compound & case & functional & remark & result \\
\hline
amorphous In-Ga-Zn oxide (In:Ga:Zn = 1:1:4) & Ga atom (bonded to 4 O; 3.19 Å from the defect) at interstitial H (charge -1; as H on metal; nearest metals Zn at 1.6 Å, Zn at 1.7 Å, Zn at 2.9 Å, Ga at 3.2 Å and In at 3.5 Å) & DFT-r2SCAN & such values missed their lab check; a learned potential made the glass; usually not the lowest form at this charge; includes a lasting rearrangement of the glass & ⁷¹Ga QCC (C_Q) 19.5 MHz; quadrupolar asymmetry parameter η$_Q$ 0.81 \\
non-crystalline In–Ga–Zn oxide with [In]:[Ga]:[Zn] = 3:1:2 & Ga atom (bonded to 4 O at 1.81 to 1.90 Å), pristine, quenched model 6 & HSE06 on r²SCAN geometries & such values missed their lab check; a learned potential made the glass & ⁷¹Ga QCC (C_Q) -16.7 MHz \\
low-density amorphous InGaZnO$_4$ (5.24 g/cm³) & Ga atom (bonded to 4 O; 3.78 Å from the defect) at an O vacancy holding one H (charge -1; as H on metal; the missing O was bonded to 2 Ga and 1 Zn; nearest metals Ga at 1.7 Å, Ga at 1.8 Å, Zn at 3.1 Å, Zn at 3.3 Å and In at 3.4 Å) & HSE06 on r²SCAN geometries & such values missed their lab check; a learned potential made the glass; metals trap two of the electrons, and in HSE06 such forms are almost never as stable as charge +1 & ⁷¹Ga QCC (C_Q) -14.6 MHz \\
non-crystalline In–Ga–Zn oxide with [In]:[Ga]:[Zn] = 1:3:2 & Ga atom (bonded to 4 O at 1.85 to 1.88 Å) (the lower in coupling of 2 such), pristine, quenched model 7 & LAK on r²SCAN geometries & such values missed their lab check; a learned potential made the glass & ⁷¹Ga QCC (C_Q) -14.7 MHz \\
glassy Ga$_2$O$_3$ & Ga atom (bonded to 4 O at 1.81 to 1.85 Å), pristine, quenched model 2 & DFT-r2SCAN & such values missed their lab check; a learned potential made the glass & ⁷¹Ga QCC (C_Q) 17.9 MHz; quadrupolar asymmetry parameter η$_Q$ 0.58 \\
amorphous In-Ga-Zn oxide (In:Ga:Zn = 1:4:1) & Ga atom (bonded to 5 O at 1.87 to 2.09 Å), defect-free, quenched sample 2 & r²SCAN with semicore states & such values missed their lab check; a learned potential made the glass & ⁷¹Ga QCC (C_Q) 18.3 MHz \\
non-crystalline In–Ga–Zn oxide with [In]:[Ga]:[Zn] = 1:2:1 & Ga atom (bonded to 4 O at 1.82 to 1.87 Å), pristine, quenched model 2 & DFT-r2SCAN & such values missed their lab check; a learned potential made the glass & ⁷¹Ga QCC (C_Q) -12.8 MHz; quadrupolar asymmetry parameter η$_Q$ 0.78 \\
amorphous In-Ga-Zn oxide (In:Ga:Zn = 2:3:1) & Ga atom (bonded to 5 O at 1.85 to 1.97 Å), defect-free, quenched sample 2 & LAK on r²SCAN geometries & such values missed their lab check; a learned potential made the glass; the sign means little, as η is near 1 & ⁷¹Ga QCC (C_Q) 8.7 MHz \\
amorphous Ga-Zn oxide (Ga:Zn = 5:1) & Ga atom (bonded to 5 O; 3.90 Å from the defect) at interstitial H (charge -1; as H on metal; nearest metals Ga at 1.5 Å, Ga at 1.8 Å, Ga at 3.0 Å, Ga at 3.1 Å and Ga at 3.2 Å) & DFT-r2SCAN & such values missed their lab check; a learned potential made the glass; usually not the lowest form at this charge & ⁷¹Ga QCC (C_Q) 13.4 MHz; quadrupolar asymmetry parameter η$_Q$ 0.57 \\
non-crystalline In–Ga–Zn oxide with [In]:[Ga]:[Zn] = 3:1:1 & Ga atom (bonded to 5 O at 1.86 to 2.13 Å), pristine, quenched model 1 & LAK on r²SCAN geometries & such values missed their lab check; a learned potential made the glass & ⁷¹Ga QCC (C_Q) 11.8 MHz \\
non-crystalline In–Ga–Zn oxide with [In]:[Ga]:[Zn] = 3:2:1 & Ga atom (bonded to 5 O at 1.87 to 2.12 Å), pristine, quenched model 1 & r²SCAN with semicore states & such values missed their lab check; a learned potential made the glass & ⁷¹Ga QCC (C_Q) -15.7 MHz \\
non-crystalline In–Ga–Zn oxide with [In]:[Ga]:[Zn] = 2:1:3 & Ga atom (bonded to 5 O; 3.49 Å from the defect) at interstitial H (charge -1; as H on metal; nearest metals Zn at 1.6 Å, Zn at 1.7 Å, In at 2.9 Å, In at 3.1 Å and Zn at 3.3 Å) & DFT-r2SCAN & such values missed their lab check; a learned potential made the glass; usually not the lowest form at this charge & ⁷¹Ga QCC (C_Q) 14.5 MHz; quadrupolar asymmetry parameter η$_Q$ 0.47 \\
amorphous In-Ga oxide (In:Ga = 1:2) & Ga atom (bonded to 4 O at 1.82 to 1.87 Å) (the lower in coupling of 2 such), defect-free, quenched sample 2 & DFT-r2SCAN & such values missed their lab check; a learned potential made the glass; the sign means little, as η is near 1 & ⁷¹Ga QCC (C_Q) -18.0 MHz; quadrupolar asymmetry parameter η$_Q$ 0.93 \\
a-InGaO (In:Ga = 2:1) & Ga atom (bonded to 5 O at 1.92 to 1.97 Å), pristine, quenched model 1 & r²SCAN with semicore states & such values missed their lab check; a learned potential made the glass & ⁷¹Ga QCC (C_Q) 23.4 MHz \\
non-crystalline In–Ga–Zn oxide with [In]:[Ga]:[Zn] = 2:1:1 & Ga atom (bonded to 4 O; 3.91 Å from the defect) at an O vacancy holding two H (charge +2; as one H on metal and a hydroxyl; the missing O was bonded to 4 In; nearest metals In at 2.0 Å, In at 2.3 Å, In at 2.4 Å, In at 2.7 Å and In at 3.6 Å) & DFT-r2SCAN & such values missed their lab check; a learned potential made the glass & ⁷¹Ga QCC (C_Q) 21.3 MHz; quadrupolar asymmetry parameter η$_Q$ 0.06 \\
amorphous In-Ga-Zn oxide (In:Ga:Zn = 1:3:6) & Ga atom (bonded to 4 O; 3.73 Å from the defect) at an O vacancy holding two H (charge 0; as two H on metals; the missing O was bonded to 1 Ga and 3 Zn; nearest metals Zn at 2.0 Å, Zn at 2.1 Å, Ga at 2.6 Å, Zn at 2.8 Å and Zn at 3.3 Å) & HSE06 on r²SCAN geometries & such values missed their lab check; a learned potential made the glass & ⁷¹Ga QCC (C_Q) 9.1 MHz \\
amorphous In-Ga-Zn oxide (In:Ga:Zn = 2:2:1) & Ga atom (bonded to 4 O at 1.80 to 1.89 Å) (the higher in coupling of 2 such), defect-free, quenched sample 2 & r²SCAN with semicore states & such values missed their lab check; a learned potential made the glass & ⁷¹Ga QCC (C_Q) -20.7 MHz \\
non-crystalline In–Ga–Zn oxide with [In]:[Ga]:[Zn] = 5:1:6 & Ga atom (bonded to 4 O; 3.94 Å from the defect) at interstitial H (charge +1; as a hydroxyl; nearest metals Zn at 2.3 Å, In at 2.4 Å, In at 2.5 Å, Zn at 2.6 Å and In at 3.0 Å) & HSE06 on r²SCAN geometries & such values missed their lab check; a learned potential made the glass & ⁷¹Ga QCC (C_Q) 19.3 MHz \\
amorphous In-Ga-Zn oxide (In:Ga:Zn = 4:1:1) & Ga atom (bonded to 5 O; 3.69 Å from the defect) at an O vacancy (charge +2; the missing O was bonded to 2 In and 2 Zn; nearest metals In at 2.0 Å, Zn at 2.4 Å, In at 2.7 Å, Zn at 2.8 Å and In at 3.4 Å) & LAK on r²SCAN geometries & such values missed their lab check; a learned potential made the glass; includes a lasting rearrangement of the glass & ⁷¹Ga QCC (C_Q) 19.2 MHz \\
amorphous In-Ga oxide (In:Ga = 1:5) & Ga atom (bonded to 4 O at 1.83 to 1.88 Å) (the lower in coupling of 2 such), defect-free, quenched sample 1 & HSE06 on r²SCAN geometries & such values missed their lab check; a learned potential made the glass; the sign means little, as η is near 1 & ⁷¹Ga QCC (C_Q) 7.1 MHz \\
non-crystalline In–Ga–Zn oxide with [In]:[Ga]:[Zn] = 1:1:2 & Ga atom (bonded to 4 O; 3.00 Å from the defect) at interstitial H (charge -1; as a hydroxyl; nearest metals Zn at 2.4 Å, Ga at 2.6 Å, Ga at 2.7 Å, Zn at 3.0 Å and Ga at 3.0 Å) & LAK on r²SCAN geometries & such values missed their lab check; a learned potential made the glass; metals trap two of the electrons, and in HSE06 such forms are almost never as stable as charge +1 & ⁷¹Ga QCC (C_Q) -28.6 MHz \\
a-GaZnO (Ga:Zn = 1:1) & Ga atom (bonded to 4 O; 2.12 Å from the defect) at an O vacancy holding two H (charge +2; as one H on metal and a hydroxyl; the missing O was bonded to 2 Ga and 1 Zn; nearest metals Ga at 1.7 Å, Ga at 2.1 Å, Zn at 2.2 Å, Zn at 3.3 Å and Zn at 3.5 Å) & LAK on r²SCAN geometries & such values missed their lab check; a learned potential made the glass & ⁷¹Ga QCC (C_Q) 24.1 MHz \\
a-GaZnO (Ga:Zn = 2:1) & Ga atom (bonded to 5 O; 3.96 Å from the defect) at an O vacancy (charge +2; the missing O was bonded to 3 Ga; nearest metals Ga at 2.0 Å, Ga at 2.2 Å, Ga at 2.4 Å, Zn at 3.1 Å and Ga at 3.1 Å) & HSE06 on r²SCAN geometries & such values missed their lab check; a learned potential made the glass; the sign means little, as η is near 1 & ⁷¹Ga QCC (C_Q) -18.5 MHz \\
amorphous In-Ga oxide (In:Ga = 1:1) & Ga atom (bonded to 4 O; 3.73 Å from the defect) at interstitial H (charge -1; as H on metal; nearest metals Ga at 1.6 Å, In at 1.8 Å, Ga at 3.3 Å, In at 3.3 Å and In at 3.5 Å) & LAK on r²SCAN geometries & such values missed their lab check; a learned potential made the glass; usually not the lowest form at this charge; includes a lasting rearrangement of the glass & ⁷¹Ga QCC (C_Q) -13.3 MHz \\
non-crystalline In–Ga–Zn oxide with [In]:[Ga]:[Zn] = 10:1:1 & Ga atom (bonded to 5 O; 2.81 Å from the defect) at interstitial H (charge -1; as a hydroxyl; nearest metals In at 2.6 Å, Ga at 2.6 Å, Ga at 2.8 Å, In at 2.8 Å and In at 3.1 Å) & DFT-r2SCAN & such values missed their lab check; a learned potential made the glass; it may ionize in a larger cell; metals trap two of the electrons, and in HSE06 such forms are almost never as stable as charge +1; includes a lasting rearrangement of the glass & ⁷¹Ga QCC (C_Q) 14.8 MHz; quadrupolar asymmetry parameter η$_Q$ 0.89 \\
non-crystalline In–Ga–Zn oxide with [In]:[Ga]:[Zn] = 5:1:3 & Ga atom (bonded to 5 O; 3.87 Å from the defect) at an O vacancy holding two H (charge 0; as two H on metals; the missing O was bonded to 3 In and 1 Zn; nearest metals In at 1.9 Å, In at 2.5 Å, In at 2.5 Å, Zn at 2.6 Å and In at 3.6 Å) & HSE06 on r²SCAN geometries & such values missed their lab check; a learned potential made the glass & ⁷¹Ga QCC (C_Q) -18.5 MHz \\
a-GaZnO (Ga:Zn = 1:2) & Ga atom (bonded to 4 O; 3.12 Å from the defect) at an O vacancy (charge +2; the missing O was bonded to 1 Ga and 2 Zn; nearest metals Zn at 2.5 Å, Zn at 2.5 Å, Ga at 2.9 Å, Ga at 3.1 Å and Ga at 3.4 Å) & DFT-r2SCAN & such values missed their lab check; a learned potential made the glass; includes a lasting rearrangement of the glass & ⁷¹Ga QCC (C_Q) 24.5 MHz; quadrupolar asymmetry parameter η$_Q$ 0.69 \\